Calculated properties

Crystal  Symmetry  Case  Method  Strain energy Es [meV atom⁻¹]  Average in-plane stress (tensile positive) [GPa]
monoclinic Zn5MgO6  Cm, monoclinic  ε_biax = -1.5% in the (001) plane  rigid-ion Morse (force field)  2.820  -2.603
monoclinic Pb5Se3Te2  C2/m, monoclinic  ε_biax = -0.5% in the (001) plane  GFN1-xTB (tight binding)  0.592  -0.686